According to r2SCAN, Co₂HfZn (Fm3̄m) has a calculated band gap of 0.0 eV.